Compound  Space group  System  Theory  Mean binding energy of fluorine in the interstices [eV per atom]  Volume expansion upon F insertion [%]  Inserted F per f.u.  Energy above the convex hull of competing phases when fully loaded with fluorine [meV per atom]  Average binding energy per inserted F atom [eV]
Y5Ni2Bi  I4/mcm  element: F  r2SCAN meta-GGA  5.79  2.9  1  34  5.79
La5SbSe4  I4/mmm  element: F  r2SCAN+rVV10  5.34  7.3  4  83  5.34